Calculated properties

| formula | symmetry | theory | lowest zone-centre optic mode frequency (negative when imaginary) [cm^-1] |
|---|---|---|---|
| CuCAsS | R3m, No. 160 | PET-OMat-S (machine-learned potential) | -67.35 |